Calculations on Tl3CrO4 [P21] with r2SCAN+U (remark: the magnetic order is undecided) yield a magnetic moment of 0.12 μ_B/atom. Calculations on the sodium tin antimonide NaSnSb [P6₃mc] with DFT-r2SCAN yield a magnetic moment of 0.00 μ_B/atom. Calculations on the manganese nickel antimonide Mn₄Ni₃Sb₄ [P4̄3m] with DFT-r2SCAN yield a magnetic moment of 1.49 μ_B/atom. Calculations on Be₁₆Al₂Si₂C₁₁ [P3̄m1] with DFT-r2SCAN yield a magnetic moment of 0.00 μ_B/atom. Calculations on Zr₂CCl₂ [R3̄m] with r2SCAN+rVV10 yield a magnetic moment of 0.00 μ_B/atom. Calculations on Hf₃Ni₃SbAs₃ [R3c] with DFT-r2SCAN yield a magnetic moment of 0.00 μ_B/atom. With r2SCAN+rVV10, we obtain for Eu₂SiSe₄ [P2₁/m] (remark: the magnetic order is undecided) a magnetic moment of 2.00 μ_B/atom. With r2SCAN+D4, we obtain for the niobium selenide NbSe₂ [P3̄m1] a magnetic moment of 0.01 μ_B/atom. With DFT-r2SCAN, we obtain for the gadolinium palladium phosphide Gd₃Pd₇P₄ [C2/m] (remark: the magnetic order is undecided) a magnetic moment of 0.00 μ_B/atom. With DFT-r2SCAN, we obtain for the thallium niobium oxide TlNbO₃ [I4₁md] a magnetic moment of 0.00 μ_B/atom. Calculations on the lanthanum osmium silicide LaOs₂Si₂ [I4/mmm] with DFT-PBE yield a magnetic moment of 0.00 μ_B/atom. With DFT-PBE, we obtain for ordered Cs₀.₅K₀.₅Cl [R3̄m] a magnetic moment of 0.00 μ_B/atom. Calculations on the cesium cadmium sulfide Cs₂Cd₃S₄ [Ibam] with DFT-r2SCAN yield a magnetic moment of 0.00 μ_B/atom. Calculations on AcPtBi [R3m] with r2SCAN+rVV10 yield a magnetic moment of 0.00 μ_B/atom. With DFT-r2SCAN, we obtain for Nb2In15S3 [P-6m2] a magnetic moment of 0.00 μ_B/atom. Calculations on the potassium iridium phosphide KIrP₂ [I4̄2d] with DFT-r2SCAN yield a magnetic moment of 0.00 μ_B/atom.